Simulation summary

Within HISS, a substitutional fluorine impurity (F_O) in an amorphous oxide of In and Ga in the atomic ratio 1:2 (parent site O, CN = 3: Ga (1.78 Å), In (2.05 Å), In (2.12 Å)) (remark: a learned potential made the glass; not checked against measurements; one site in one model; includes a lasting rearrangement of the glass) is found to have a trap depth E_c − E_t (1+/1-) of 0.08 eV. An O atom (bonded to 1 In and 3 Zn; 2.87 Å from the defect) at interstitial H (charge -1; as a hydroxyl; nearest metals Zn at 2.4 Å, Zn at 2.4 Å, Zn at 2.6 Å, Zn at 2.8 Å and Zn at 2.9 Å) in amorphous In-Zn mixed oxide with a molar In-to-Zn ratio of 1:5 was studied in r2SCAN (remark: such values missed their lab check; a learned potential made the glass; it may ionize in a larger cell; metals trap two of the electrons, and in HSE06 such forms are almost never as stable as charge +1; includes a lasting rearrangement of the glass), where its nuclear quadrupole coupling constant C_Q of ¹⁷O equals -2.43 MHz and its electric field gradient asymmetry parameter equals 0.45. Within scalar-relativistic MP2, the copper–bismuth neutral-atom pair in isolation (CM-frame energies, classical scattering off the repulsive wall of the lowest electronic state found) (remark: not checked against measurements) is found to have a momentum-transport cross section for collisions at 100 eV of 4.73 Å² and a momentum-transport cross section for collisions at 300 eV of 3.09 Å². RuO4 adsorbed on a full inhibitor layer of ethanol (bound by EtOH → C2H5O* + ½ H2; 5.7 per nm²), less one molecule per cell, on bare ruthenium(0001) (surface cell area 1.57 nm²) was studied in r²SCAN+rVV10 (remark: the adsorbed precursor is ionized, so this holds only at about one per cell), where its shortest ruthenium–hydrogen distance, from the molecule to an inhibitor equals 2.81 Å, its z-position of the precursor Ru relative to the top heavy atom of the undisturbed layer equals 0.8 Å and its net charge of the adsorbed molecule by Bader charge analysis equals -0.68 e.